{"formula": "MoSeTe", "sg": "P-6m2, hexagonal", "case": "biaxially strained by -3% in the (0001) plane, cell otherwise fixed", "xc": "rev-vdW-DF2", "mean in-plane stress σ∥ (positive = tensile) [GPa]": -6.468}